DFT results

## YSc3S6 (P21/m), holes
HSE06+SOC results
Seebeck coefficient at 600 K (doping 1e+18 per cm³): 553 μV/K
Seebeck coefficient at 600 K (doping 1e+19 per cm³): 356 μV/K
Seebeck coefficient at 600 K (doping 1e+20 per cm³): 168 μV/K
Seebeck coefficient at 600 K (doping 1e+21 per cm³): 28 μV/K

## ordered In₂.₅Ga₀.₅F₄ (#82), p-type conduction
HSE06+SOC results
Seebeck coefficient at 600 K (doping 1e+18 per cm³): 817 μV/K
Seebeck coefficient at 600 K (doping 1e+19 per cm³): 618 μV/K
Seebeck coefficient at 600 K (doping 1e+20 per cm³): 420 μV/K
Seebeck coefficient at 600 K (doping 1e+21 per cm³): 222 μV/K

## strontium palladium oxide (Sr₄PdO₆) (#167), p-type conduction
HSE06+SOC results
Seebeck coefficient at 600 K (doping 1e+18 per cm³): 716 μV/K
Seebeck coefficient at 600 K (doping 1e+19 per cm³): 518 μV/K
Seebeck coefficient at 600 K (doping 1e+20 per cm³): 325 μV/K
Seebeck coefficient at 600 K (doping 1e+21 per cm³): 153 μV/K

## Ba(AsF₆)F (#2), electron transport
HSE06+SOC results
Seebeck coefficient at 600 K (doping 1e+18 per cm³): -571 μV/K
Seebeck coefficient at 600 K (doping 1e+19 per cm³): -374 μV/K
Seebeck coefficient at 600 K (doping 1e+20 per cm³): -187 μV/K
Seebeck coefficient at 600 K (doping 1e+21 per cm³): -53 μV/K